DFT results

N dangling bond (backed by two Si) near the interface of Si3N4 on the polar faces of Al0.25Ga0.75N, 2.7 Å into the amorphous Si3N4 from interface 1, the metal face, (0001), of Al0.25Ga0.75N against Si3N4, total charge +1, reaction: among the atoms of N-H + H on an anion, a step that breaks Al-H, N-H and N-H and forms H-H and N-H; HISS (remark: one path at one site in one model; not checked against measurements); energy of the initial state relative to the neutral dangling bond alone, H2 in the gas and a hole at the valence edge of Al0.25Ga0.75N: -4.80 eV; energy of the final state relative to the neutral dangling bond alone, H2 in the gas and a hole at the valence edge of Al0.25Ga0.75N: -4.71 eV